First-principles data

Within HSE06 (partly with r2SCAN force constants) + T-matrix and Boltzmann transport, Al$_{\mathrm{C}}$ in 4H-CSi (4H, Al on the C(h) site, off-center (interstitial–vacancy-like), q = +4, 1 unpaired electron, 1×10²⁰ cm⁻³, no free-carrier scattering) (remark: the same calculation in r2SCAN missed its lab check on dopants that give free carriers; leaves out scattering by the defect's spin or reorientation; rough, as its electronic state depends on the k-points) is found to have a mean rate of pure mass-difference scattering of phonons by defects at 2 THz of 0.021 ns⁻¹, a mean rate of pure mass-difference scattering of phonons by defects at 3 THz of 0.11 ns⁻¹, a mean rate of pure mass-difference scattering of phonons by defects at 4 THz of 0.38 ns⁻¹, a mean rate of pure mass-difference scattering of phonons by defects at 6 THz of 2.5 ns⁻¹, a mean rate of pure mass-difference scattering of phonons by defects at 8 THz of 16 ns⁻¹ and a mean rate of pure mass-difference scattering of phonons by defects at 12 THz of 11 ns⁻¹.
Within HSE06 (partly with r2SCAN force constants) + T-matrix and Boltzmann transport, Na$_{\mathrm{Ga}}$ in beta-Ga$_{2}$O$_{3}$ [C2/m] (Ga(oct) site, charge state 0, [defect] = 1 × 10²⁰ cm⁻³) (remark: the same calculation in r2SCAN missed its lab check; rough, as an atom is too loosely held to be harmonic) is found to have a mean rate of pure mass-difference scattering of phonons by defects at 1.5 THz of 0.17 ns⁻¹, a mean rate of pure mass-difference scattering of phonons by defects at 2 THz of 0.59 ns⁻¹, a mean rate of pure mass-difference scattering of phonons by defects at 3 THz of 2.5 ns⁻¹, a mean rate of pure mass-difference scattering of phonons by defects at 4 THz of 12 ns⁻¹ and a mean rate of pure mass-difference scattering of phonons by defects at 6 THz of 47 ns⁻¹.
Within r2SCAN + T-matrix and Boltzmann transport, W$_{\mathrm{In}}$ in GaInO$_{4}$Zn [R3m] (modeled as ordered, spin-1/2 defects of charge +2 at 1 × 10²⁶ m⁻³, scattering by free carriers omitted) (remark: this method missed its lab check on dopants that give free carriers; leaves out scattering by the defect's spin or reorientation; the change in the bonds probably reaches beyond the atoms calculated; the real, disordered material conducts heat much less well) is found to have a mean rate of pure mass-difference scattering of phonons by defects at 0.5 THz of 0.0059 ns⁻¹, a mean rate of pure mass-difference scattering of phonons by defects at 1 THz of 0.10 ns⁻¹, a mean rate of pure mass-difference scattering of phonons by defects at 1.5 THz of 0.70 ns⁻¹, a mean rate of pure mass-difference scattering of phonons by defects at 2 THz of 5.5 ns⁻¹, a mean rate of pure mass-difference scattering of phonons by defects at 3 THz of 14 ns⁻¹ and a mean rate of pure mass-difference scattering of phonons by defects at 4 THz of 28 ns⁻¹.